| Formula | Space group | Case | Method | Result |
|---|---|---|---|---|
| intermetallic V8Mo(100) | No. 139 | 13.4 Å thick | DFT (PBEsol) | work function 3.9 eV |
| BaN6 | P21/m | (010) surface, 10.8 Å film | DFT (PBEsol) | electron affinity 1.5 eV |
| WAlO4 (tungsten aluminum oxide) | No. 47 | - | MGGAC | density of states within about 0.4 eV of the Fermi level 0.189 states/eV per atom |
| intermetallic Ti2NiPd | No. 65 | - | HSE12 | calculated band gap 0.0 eV |
| intermetallic Hf4FePt(101) | No. 124 | 6.3 Å thick | DFT (PBEsol) | surface energy 2.1 J/m² |
| intermetallic IrRhCoAl3(110) | No. 99 | 4.2 Å thick | PBEsol+DMFT | largest lasting moment of a d shell in the paramagnet 0.880 μB; largest instantaneous moment of a d shell 1.532 μB; mass enhancement of the quasiparticles 2.346 |
| LiSc2NbO6 (lithium scandium niobium oxide) | No. 146 | - | AK13 | calculated widest gap near the Fermi level 4.310 eV; calculated gap between filled and empty levels 4.310 eV |
| Sc5HfZn6 | Cmmm | (010) surface, 14.0 Å film | WC | density of states within about 0.2 eV of the Fermi level 1.116 states/eV per atom |